Calculated properties

Task: estimate the PBEsol result for Ag₃Cu₃Bi₂ in Pmm2 (+3% biaxial strain in the (001) plane).
Answer: density of states within about 0.2 eV of the Fermi energy 0.388 states/eV per atom

Q: What does r2SCAN give for KCu₂Se₂ in I4/mmm (at 1.5 GPa)?
A: The density of states within about 0.2 eV of the Fermi energy is 0.562 states/eV per atom.

Task: estimate the r2SCAN result for Nb in Im-3m.
Answer: density of states within about 0.2 eV of the Fermi energy 1.451 states/eV per atom and average electron speed at the Fermi level 5.857 10⁵ m/s

Task: estimate the PBE result for CuSn₄AuBi₄ in C2 (+2.4% biaxial strain in the (001) plane, other dimensions held).
Answer: density of states within about 0.2 eV of the Fermi energy 0.551 states/eV per atom, E(ε) − E(0) 9.908 meV per atom and mean in-plane normal stress in the tension-positive convention 2.062 GPa